formula; symmetry; system; method; remark; result
ordered In0.2Al0.8Sb; No. 44; -; DFT (r2SCAN); signs depend on the cell's orientation; "nonlinear optical coefficient d32 89.9 pm/V; nonlinear optical coefficient d31 -84.4 pm/V; nonlinear optical coefficient d33 2.07 pm/V"
Ag2PdS; No. 63; CB electrons; r2SCAN + spin-orbit coupling; The undoped crystal's own electrons and holes change the coefficient by 10 μV/K or more up to 10²¹ per cm³ at 300 K, up to 10²¹ at 600 K and up to 10²¹ at 900 K, and the second set's often at heavier doping and lower temperature too. Those values hang on the overlap, and on giving electrons and holes the same relaxation time. r2SCAN can close a real gap. HSE06 gives these bands no gap; "S (600 K, doping 1e+18 cm⁻³) -3 μV/K; S (600 K, doping 1e+19 cm⁻³) -3 μV/K; S (600 K, doping 1e+20 cm⁻³) -3 μV/K; S (600 K, doping 1e+21 cm⁻³) -12 μV/K"
tungsten ditelluride; No. 160; at a temperature of 600 K; r2SCAN+rVV10; -; "κ_lat 8.9 W/m·K; isotopically pure lattice thermal conductivity 9.0 W/m·K; lattice thermal conductivity of a polycrystal with 100 nm grains 5.2 W/m·K; phonon thermal diffusivity 5.7 mm²/s; isochoric volumetric heat capacity 1.58 MJ/(m³ K); anharmonic phonon linewidth as a percentage of phonon frequency (weighted by heat capacity) 0.80"
SnHgAg2Te2Se2; No. 5; CB electrons; HSE06 + spin-orbit coupling; -; "S (600 K, doping 1e+18 cm⁻³) -231 μV/K; S (600 K, doping 1e+19 cm⁻³) -107 μV/K; S (600 K, doping 1e+20 cm⁻³) -79 μV/K"